{"formula": "α-quartz SiO₂(0001) slab carrying 9.7 geminal silanols per nm², onto which 2.8 HF per nm² were placed", "case": "one impact of a neutral 50 eV Ar atom, incident along the normal, on a line that passes 1.49 Å from H 2.4 Å above the top and 1.65 Å from O 1.6 Å above the top, slab at 0 K", "xc": "r²SCAN molecular dynamics", "remark": "not checked against measurements; the total energy wasn't well conserved; one trajectory, not a mean", "kinetic energy of the H2O (loose before the impact) ejected from the front [eV]": 1.55, "rotational and vibrational kinetic energy of the H2O (loose before the impact) ejected from the front (as it comes clear) [eV]": 0.25}